We ran HSE06 hybrid DFT on a neutral Zr-on-In antisite in Zr7In [Fm-3m] (32-atom cell) and found that its density of states within about 0.4 eV of the Fermi level is 1.098 states/eV per atom.